Compound  Symmetry  System  Method  Remark  Result
AlN(0001) with a 3:4 ratio of adsorbed F to top-layer Al  -  surface F atom (bonded to Al, and to Ga of the adsorbate; 0.1 Å below the adsorbate-free surface's top heavy atom; one of 2 alike) beside reacted GaMe3 (split into C2H6Ga (on Al and F) and CH3 (on Al)), at a coverage of 1.00/nm²  HSE06 ΔSCF on r2SCAN+rVV10 geometries  its lab check passed, but had no case like this; the slab has an unscreened polarization field; the slab's own field lowers the top's lines by roughly 0.55 eV against the substrate's; other products may be lower  core-level F 1s binding energy (from the vacuum level of the adsorbate-free surface, calibrated to one measured line) 692.13 eV
Co  Fm-3m, No. 225  adsorbed atomic F on the (111) surface, fluorine coverage of one atom per 7.3 Å of step, on unreconstructed vicinal (332) with terraces of width 11.3 Å and close-packed B steps exposing triangular microfacets  DFT-PBEsol  the same calculation in r2SCAN+rVV10 missed its lab check  binding energy to the step (from its best terrace site to its best step site, positive if it gathers at steps) 0.53 eV; change in the step energy per length (on moving the F from the terrace to the step) -73 meV/Å; log10 of the ratio of its best step site's occupancy to its best terrace site's (dilute Boltzmann estimate at 25 °C) 9.0; log10 of the ratio of its best step site's occupancy to its best terrace site's (dilute Boltzmann estimate at 200 °C) 5.7; log10 of the ratio of its best step site's occupancy to its best terrace site's (dilute Boltzmann estimate at 400 °C) 4.0
monoclinic HfO2  -  C_O-Si_Hf pair, 3-fold Hf-coordinated O site, mean distance 2.08 Å, total magnetic moment 1 μB for q = +3 and 0 μB for q = +2  DD-r2SCAN  it has rearranged away from the named sites; such values missed their lab check  emission width at 0 K (electron capture at charge +3) 0.57 eV
cleavage of the Si–N bond in the cluster model Si(SiH3)2(NH2)–NHSiH3 of silicon-rich nitride by the anion OH⁻ in water  -  3 additional explicit H₂O, etchant at 1 mol L⁻¹, associative reaction path  ωB97M-V/SMD//B3LYP-D4  this method missed its lab check  Gibbs energy of the third intermediate relative to the separated reactants (adduct, 25 °C) 12.3 kJ/mol; Gibbs energy of the fourth intermediate relative to the separated reactants (adduct, 25 °C) 38.4 kJ/mol; Gibbs energy of the fifth transition state relative to the separated reactants (2 Si-N bonds break and H transfer, 25 °C) 38.7 kJ/mol; Gibbs energy of the product complex relative to the separated reactants (25 °C) -25.2 kJ/mol
HfN  Fm-3m, No. 225  vacancy-assisted Zr migration, Hf-site substitutional–vacancy pair, vacancy also on the Hf site  DFT-r2SCAN  -  Bader charge of Zr (in the lowest state) 1.86 e; magnetic moment of Zr (in the lowest state) 0 μB; relaxation volume (in the lowest state) -1.9 Å³; shortest Zr-N distance (in the lowest state) 2.29 Å
quartz (SiO2)  P3_221, No. 154  C_O-Zr_Si pair, charge +1, spin 1/2, about C1 symmetry, nucleus: O with 1 Si at 1.61 Å and 1 Zr at 1.93 Å, 2.8 Å from the atom with the most spin  DFT-HSE06  a lower, rearranged state exists  isotropic ¹⁷O hyperfine coupling a -8.09 MHz; axial ¹⁷O hyperfine coupling b (A∥ = a + 2b) -4.95 MHz; quadrupole coupling eQVzz/h of ¹⁷O -2.97 MHz; field-gradient asymmetry η 0.39; net spin on the atom (in its Voronoi cell) 0.035 electrons; net s spin on the atom (in its PAW sphere) 0.001 electrons
rutile TiO2  -  Tc_Ti defect, spin magnetic moments of 3 and 4 μB in charge states -2 and -3, respectively  DD-r2SCAN  depends on the cell's size; such values missed their lab check  effective phonon energy (charge -2, along the -2/-3 configuration coordinate) 38 meV; relaxation energy (charge -3, from the geometry of charge -2) 0.40 eV; Huang Rhys factor (charge -3, from the geometry of charge -2) 7.2; effective phonon energy (charge -3, along the -2/-3 configuration coordinate) 33 meV
clean Ir(111)  -  band of the symmetric Ir-N stretch of N bonded to two C and two Ir (mixed with the motion of the slab's own bonds; one mode per cell) at the reacting site before the step NMe2* + H* → HNMe2 (earlier: HNMe2 dissociates at a bond to H), 1.0 nm² supercell  r2SCAN+rVV10  not checked against measurements  infrared intensity (per cell, field normal to the surface) 0.9 km/mol